Computed values

## AgCu3 in P-1
r2SCAN results
states at the Fermi level: 0.28 per eV per atom